Q: What does r2SCAN+U+rVV10 give for tetragonal FeMoO₄Cl (No. 129)?
A: The bulk modulus is 34 GPa.

Task: estimate the DFT (r2SCAN) result for hexagonal Ho₅Tl₃ (No. 193).
Answer: bulk modulus 60 GPa

Q: What does DFT (r2SCAN) give for hexagonal Ni₂In (No. 194)?
A: The bulk modulus is 155 GPa.

Q: What does DFT (r2SCAN) give for monoclinic YWN₃ (No. 15)?
A: The bulk modulus is 58 GPa.

Q: What does r2SCAN+U give for monoclinic nickel metasilicate (NiSiO₃) (No. 15)?
A: The bulk modulus is 123 GPa.

Q: What does DFT (r2SCAN) give for In7Te (Fm-3m)?
A: The bulk modulus is 36 GPa.

Task: estimate the DFT (r2SCAN) result for alpha-thorium diphosphate.
Answer: bulk modulus 115 GPa

Task: estimate the DFT (r2SCAN) result for cubic La₃AlC (No. 221) (remark: In frozen waves, with the same functional and other k-points, the mode nearest to the one at 261i cm⁻¹ lies at 249i, so that frequency is doubtful).
Answer: bulk modulus 58 GPa